First-principles data

| Compound | Theory | Cu-I distance (reacting bond in the first reactant) [Å] | Cu-I Mayer bond order (reacting bond in the first reactant) | Hirshfeld charge on the Cu in the first reactant [e] | B-Cl distance (reacting bond in the second reactant) [Å] | B-Cl Mayer bond order (reacting bond in the second reactant) | Hirshfeld charge on the B in the second reactant [e] |
|---|---|---|---|---|---|---|---|
| ligand redistribution CuI(g) + BCl3(g) → CuCl(g) + BCl2I(g) | ωB97X-D3(BJ) | 2.37 | 1.04 | 0.36 | 1.74 | 1.33 | 0.16 |